{"compound": "low-density amorphous structure of InGaZnO4 at 5.24 grams per cubic centimetre", "system": "H atom (neighbours In at 2.29 Å (which has 5 O); nearest O at 2.36 and 2.42 Å) with the most spin in its sphere at interstitial H (charge 0; as H on metal; nearest metals In at 2.3 Å, Ga at 3.1 Å, In at 3.1 Å, Zn at 3.2 Å and In at 3.2 Å)", "method": "r2SCAN meta-GGA", "remark": "a learned potential made the glass; this form is never the stable one in HSE06", "isotropic ¹H hyperfine coupling [MHz]": 1225, "principal ¹H hyperfine value (smallest in size) [MHz]": 1221, "principal ¹H hyperfine value (middle in size) [MHz]": 1225, "principal ¹H hyperfine value (largest in size) [MHz]": 1229}